Calculated properties

## the aqueous cleavage of the Ga-Sb bond of GaCl2(H2O)-SbH2 (a cluster model of GaSb) by H3PO4, 3 further explicit waters, etchant at 1 mol/L, a path on which the metal first binds the new group
PBE0-D3(BJ)/SMD//B3LYP-D4 results
remark: this method missed its lab check; includes the metal's uptake of water; the metal may hold too few waters
Gibbs energy of the product complex relative to the separated reactants (25 °C): 8.2 kJ/mol

## In-Zn-O in the amorphous phase (In:Zn at. ratio 1:5), O atom (neighbours Zn at 1.94 Å (which has 4 O), Zn at 1.97 Å (5 O), Zn at 2.10 Å (5 O), In at 2.12 Å (6 O)), defect-free, quenched sample 2, 1 eV broadening, energy scale calibrated to ZnO's measured peak
r2SCAN with a full core hole results
remark: such values missed their lab check; a learned potential made the glass
onset of the O K-edge absorption (where the cross-section reaches 0.25 Mb): 532.24 eV
centroid of the O K-edge absorption (over 528 to 548 eV): 538.51 eV
peak energy of the O K-edge absorption (1st of 2 peaks): 534.6 eV
peak energy of the O K-edge absorption (2nd of 2 peaks): 536.6 eV

## near-surface diffusion of H away from the bulk in Al/Ru-terminated RuAl(110), 1.3 H atoms/nm², from its most stable site up to 2.15 Å deep to that on the surface
BEEF-vdW on rescaled rev-vdW-DF2 geometries results
remark: not checked against measurements
overall barrier (without zero-point energy): 0.00 eV

## the reaction HCOOH* → HCOO* + H* on Ir(211) precovered with 1.6 hfac per nm², 1.82 nm² cell, hfac: hexafluoroacetylacetonate
rev-vdW-DF2 results
O-H distance in the transition state (breaking bond): 1.59 Å
magnitude of the transition state's imaginary frequency (rigid slab): 106 cm-1
net Bader charge on the adsorbate in the transition state: -0.31 e
zero-point correction to the forward barrier: -0.16 eV

## nonpolar orthorhombic Pbcn polymorph of HfO2 at cation fractions of 6.25% Mg and 6.25% Mo, stress-free, one quasi-random Hf28Mg2Mo2O64 cell
LDA results
remark: not checked against measurements
energy relative to the polar Pca21 phase: 95.4 meV per formula unit

## bare Pt(111), O atom (bonded to H and C; donating an H bond to O) of intact adsorbed hexafluoroacetylacetone (enol), coverage 0.94 per nm²
r2SCAN on r2SCAN+rVV10 geometries results
Bader charge of O (ground state): -1.19 e
Bader charge of O (with the core hole, counting its charge): -0.77 e
adsorbate's gain of Bader electrons with the core hole (which overstates the charge transfer): 0.69

## Ga-Zn-O in the amorphous phase (Ga:Zn at. ratio 1:5), Zn atom (neighbours O at 1.95, 2.05, 2.12 and 2.42 Å; H at 1.74 Å; nearest metal Ga at 2.96 Å; 1.74 Å from the defect) at an O vacancy with one H 2.3 Å away (charge -1; as H on metal; the missing O was bonded to 2 Ga and 1 Zn; the metals nearest to the vacant site are Ga at 1.6 Å, Ga at 1.8 Å, Zn at 2.5 Å, Zn at 2.9 Å and Zn at 3.3 Å)
LAK ΔSCF on r2SCAN geometries results
remark: not checked against measurements; a learned potential made the glass; metals trap two of the electrons, and in HSE06 such forms are almost never as stable as charge +1; without the cell's charged background, about 0.2 eV higher per unit of positive charge
core-level Zn 2p binding-energy shift (relative to its element's mean in the defect-free film): 0.02 eV

## bulk CuCl in F-43m, etch reaction CuCl(s) + Hacac(g) → Cu(acac)(g) + HCl(g)
r2SCAN+rVV10 results
overall reaction energy per atom removed: 2.73 eV